When AuPdHf in #107 is calculated with DFT-r2SCAN, the formation energy is -0.81 eV per atom.
We ran rev-vdW-DF2 on Rb4Sr3Bi(CO3)4SF3 in Pmm2 and found that its formation energy is -2.23 eV per atom.
We ran DFT-r2SCAN on Os2CoAs4P2 in #2 and found that its formation energy is -0.36 eV per atom.
When GeSeS in #25 is calculated with r2SCAN+rVV10, the formation energy is -0.30 eV per atom.
We ran DFT-r2SCAN on Cu3GeSe4 in #121 and found that its formation energy is -0.31 eV per atom.
When Hf5ScC6 in #123 is calculated with DFT-r2SCAN, the formation energy is -0.97 eV per atom.
When Lu3CdO in Pm-3m is calculated with DFT-r2SCAN, the formation energy is -1.37 eV per atom.
When anti-La2O3-type Mg3N2 is calculated with DFT-r2SCAN, the formation energy is -0.79 eV per atom. As measured, Mg3N2 (Ia-3) has a formation enthalpy of -461.1 kJ/mol, or -0.9558 eV/atom (298 K).
When Be2MgO3 in #60 is calculated with DFT-HSE06, the formation energy is -2.79 eV per atom.
When ordered Hg0.4Zn0.6S in #44 is calculated with r2SCANh, the formation energy is -0.70 eV per atom.
When InLa2O in #129 is calculated with DFT-r2SCAN, the formation energy is -1.79 eV per atom.
When Mn3Re2Si in #194 is calculated with DFT-r2SCAN, the formation energy is -0.15 eV per atom.